{"compound": "CsMgAuS2", "space_group": "Cmme", "method": "PET-OMat-S (machine-learned potential)", "remark": "without LO-TO splitting", "top zone-centre optical mode [cm-1]": 355}
{"compound": "Li2H6S3O", "space_group": "Cm, No. 8", "method": "SevenNet-0+D3(BJ) (machine-learned potential)", "volume [Å3/atom]": 13.7}